O interstitial defect in the vicinity of the monoclinic HfO₂(001)/a-SiO₂ interface (2.3 Å into the monoclinic HfO2 from interface 2, bonded to 3 Hf at charge 0, bonded to 3 Hf at charge -2, Fermi level at the VBM of monoclinic HfO2, against O2 molecules) was studied in hybrid DFT (HSE06) (remark: one site in one model; the defect moves or rebonds away from this site; its depth differs with its charge; not checked against measurements), where its formation energy (charge -2) equals 5.35 eV.

Within HISS, H_i near HfO₂/Ga-terminated GaAs(001) (2.5 Å into the GaAs from interface 2, the lower cation-terminated (001) face of GaAs against HfO2, bonded to 1 As at charge +1, bonded to 1 Ga at charge -1, Fermi level at the VBM of GaAs, against H2 molecules) (remark: one site in one model; not checked against measurements) is found to have a formation energy (charge +1) of 0.29 eV and a formation energy (charge 0) of 1.62 eV.

H interstitial near the interfaces of ZrO₂ on SiO₂ on Si(001) (1.4 Å into the amorphous ZrO2 from interface 3, the second interface of SiO2 with ZrO2, bonded to 1 O at charge +1, bonded to 2 Zr at charge -1, Fermi level at the VBM of Si, against H2 molecules) was studied in HISS (remark: one site in one model; the H stays a proton, with its electrons on the stack's own atoms; not checked against measurements), where its formation energy (charge 0) equals 0.91 eV.

Within hybrid DFT (HSE06), O_i near the a-Al₂O₃/a-In₃GaZn₂O₈ interface (2.7 Å into the amorphous In3GaZn2O8 from interface 1, bonded to 1 In + 1 O + 1 Zn at charge +1, bonded to 2 Ga + 1 In at charge -2, Fermi level at the VBM of amorphous In3GaZn2O8, against O2 molecules) (remark: one site in one model; the defect moves or rebonds away from this site; not converged with the cell's size; not checked against measurements) is found to have a formation energy (charge 0) of 0.95 eV.

oxygen vacancy in amorphous In–Y–O (In:Y = 5:1) (mean over sites, Fermi level at the conduction band minimum, against ½O₂) was studied in HISS (remark: a learned potential made the glass; not checked against measurements), where its formation energy (charge +2) equals 3.83 eV.

OH adsorbed on Si-terminated PtSi(011) (axes b < a < c) carrying 7.6 preadsorbed O per nm² (cell cross-section 1.58 nm^2) was studied in RPBE//rev-vdW-DF2 (remark: the same calculation in rev-vdW-DF2 missed its lab check on clean surfaces; the surface itself rearranges; the layer rearranges into a lower form than its reference; may include a further rebuilding of the surface), where its formation energy (against H2O(g) and H2(g)) equals -0.69 eV and its change in adsorption energy from the clean surface (positive if weaker) equals 0.52 eV.

Within HISS, a near-interface Si_C defect in SiO₂/4H-SiC(11̄00) (0.7 Å into the 4H-SiC from interface 1, at a site bonded to 4 Si, Fermi level at the VBM of 4H-SiC, against Si and graphite) (remark: one site in one model; includes a wider rearrangement of the stack; not checked against measurements) is found to have a formation energy (charge +4) of 2.02 eV, a formation energy (charge +3) of 1.85 eV, a formation energy (charge +2) of 1.77 eV and a formation energy (charge +1) of 2.71 eV.

Within DFT (r2SCAN), a near-interface V_Ga at Al₂SiO₅/GaN(0001) (GaN/Al₂SiO₅, Ga-polar (0001) GaN at interface 1, 6.1 Å into GaN, 4×N coordination, EF at VBM of GaN, against α-Ga) (remark: one site in one model; the defect moves or rebonds away from this site; not checked against measurements) is found to have a formation energy (charge +2) of 6.72 eV.

Ir(100) with adsorbed CHCCCHCO was studied in RPBE//rev-vdW-DF2 (remark: the same calculation in rev-vdW-DF2 missed its lab check), where its formation energy (against CH4(g), H2O(g) and H2(g)) equals 7.31 eV.

Within RPBE//rev-vdW-DF2, Al(CH₃)₂ on Al/Ir-terminated IrAl(110) in the presence of preadsorbed iridium (15.6 × 10¹⁴ atoms/cm²) (cell cross-section 1.02 nm^2) (remark: the same calculation in rev-vdW-DF2 missed its lab check on clean surfaces; an adsorbed state may be short-lived) is found to have a formation energy (against Al(s), CH4(g) and H2(g)) of -0.14 eV and a change in adsorption energy from the clean surface (positive if weaker) of -0.39 eV.

Within rev-vdW-DF2, Al(CH3CH(CH2)CH3)Cp adsorbed on Al/Ru-terminated RuAl(110) (remark: this method missed its lab check; an adsorbate's ring lies on the surface, and has nearly left its metal; some starts fell apart, so it may be short-lived) is found to have a formation energy (against Al(s), CH4(g) and H2(g)) of 5.47 eV.

atomic O on acac-precovered Mo(110) (1.7 acac/nm²) (1.75 nm² cell, acac: acetylacetonate) was studied in r2SCAN+rVV10//rev-vdW-DF2 (remark: the same calculation in rev-vdW-DF2 missed its lab check on clean surfaces; the search may have missed a lower arrangement of the layer), where its formation energy (against H2O(g) and H2(g)) equals -2.03 eV.

Within RPBE//rev-vdW-DF2, adsorbed CH₂NCH on the Al/Cu-terminated (001) facet of the η2 phase of CuAl (lattice parameters a > c > b) (remark: the same calculation in rev-vdW-DF2 missed its lab check) is found to have a formation energy (against CH4(g), NH3(g) and H2(g)) of 3.15 eV.

SiH3SiH2SiH2 adsorbed on Ni/Si-terminated NiSi(111) precovered with 6.9 Cl per nm² (1.16 nm² cell) was studied in RPBE//rev-vdW-DF2 (remark: the same calculation in rev-vdW-DF2 missed its lab check on clean surfaces), where its formation energy (against SiH4(g) and H2(g)) equals 0.65 eV and its change in adsorption energy from the clean surface (positive if weaker) equals 0.77 eV.

a silicon vacancy (V_Si) in the vicinity of the Si(001)-Al₂O₃ interface (0.4 Å into the Si from interface 2, the lower (001) face of Si against Al2O3, at a site bonded to 2 O + 2 Si, Fermi level at the VBM of Si, against Si) was studied in HISS (remark: one site in one model; includes a wider rearrangement of the stack; the carrier is trapped on other atoms nearby; its rebonding leaves an atom further out short of a bond; not converged with the cell's size; not checked against measurements), where its formation energy (charge +1) equals 3.50 eV.

V_O near the interfaces of a HfO₂/SiO₂ bilayer on Si(001) (1.8 Å into the amorphous HfO2 from interface 3, the second interface of SiO2 with HfO2, at a site bonded to 3 Hf, Fermi level at the VBM of Si, against O2 molecules) was studied in HISS (remark: one site in one model; not checked against measurements), where its formation energy (charge +1) equals 5.62 eV and its formation energy (charge 0) equals 7.00 eV.

SiH₂CH₃(ads) on NbSi₂(101̄2) (Si-term., 3.9 N(CH₃)₂/nm² preadsorbed) (cell cross-section 1.53 nm^2) was studied in RPBE//rev-vdW-DF2 (remark: the same calculation in rev-vdW-DF2 missed its lab check on clean surfaces; the surface itself rearranges), where its formation energy (against CH4(g), SiH4(g) and H2(g)) equals 0.87 eV and its change in adsorption energy from the clean surface (positive if weaker) equals 0.94 eV.

an As vacancy near the heterointerface of In₀.₅Al₀.₅As grown pseudomorphically on In₀.₅Ga₀.₅As(001) (0.7 Å into the In0.5Ga0.5As from interface 1, at a site bonded to 1 Al + 1 Ga + 2 In, Fermi level at the VBM of In0.5Ga0.5As, against grey As) was studied in DFT (r2SCAN) (remark: one site in one model; not checked against measurements), where its formation energy (charge +3) equals 3.60 eV, its formation energy (charge +1) equals 2.54 eV, its formation energy (charge 0) equals 3.05 eV, its formation energy (charge -1) equals 3.53 eV and its formation energy (charge -2) equals 4.45 eV.

chlorine incorporated in place of oxygen in an amorphous Ga-Zn-O network (Ga-to-Zn ratio of 2 to 1) (O site, originally CN = 3 with r(O–Ga) = 1.82, 1.84 Å and r(O–Zn) = 1.95 Å, EC − EF = 0, w.r.t. ½Cl₂ and ½O₂) was studied in DFT (r2SCAN) (remark: a learned potential made the glass; not checked against measurements; one site in one model), where its formation energy (charge +1) equals 2.33 eV.

Within HISS, missing O atom near the interface of amorphous La₂O₃ with amorphous SiO₂ (depth 2.2 Å from interface 2 into amorphous La₂O₃, site bonded to 4 La, EF at VBM(a-La₂O₃), relative to gas-phase O₂ molecules) (remark: one site in one model; not converged with the cell's size; a lower structure may be missing; not checked against measurements) is found to have a formation energy (charge +2) of -2.13 eV.

CHOH on Ru(0001) with 1.3 DMBD nm⁻² preadsorbed (1.59 nm² cell, dmbd: 2,3-dimethylbutadiene) was studied in optB88-vdW//rev-vdW-DF2 (remark: the same calculation in rev-vdW-DF2 missed its lab check on clean surfaces; an adsorbed state may be short-lived), where its formation energy (against CH4(g), H2O(g) and H2(g)) equals 1.23 eV.

Within DFT (r2SCAN), a near-interface V_P at the Al₂O₃/InP(001) interface, In-terminated (1.9 Å into the InP from interface 2, the lower cation-terminated (001) face of InP against Al2O3, at a site bonded to 4 In, Fermi level at the VBM of InP, against black P) (remark: one site in one model; includes a wider rearrangement of the stack; not checked against measurements) is found to have a formation energy (charge 0) of 1.77 eV.

Within HISS, interstitial H near the interface of Al2O3 on 4H-SiC(0001) (0.4 Å into the amorphous Al2O3 from interface 2, the C face, (000-1), of 4H-SiC against Al2O3, bonded to 1 C at charge +1, bonded to 1 C at charge -1, Fermi level at the VBM of 4H-SiC, against H2 molecules) (remark: one site in one model; includes a wider rearrangement of the stack; not checked against measurements) is found to have a formation energy (charge -1) of -0.08 eV.

SiH₂Cl on Mo₃Si(110) with Si termination and an Br precoverage of 7.4 per nm² (cell cross-section 1.35 nm^2) was studied in optB88-vdW//rev-vdW-DF2 (remark: the same calculation in rev-vdW-DF2 missed its lab check on clean surfaces), where its formation energy (against SiH4(g), HCl(g) and H2(g)) equals -0.37 eV and its change in adsorption energy from the clean surface (positive if weaker) equals 1.56 eV.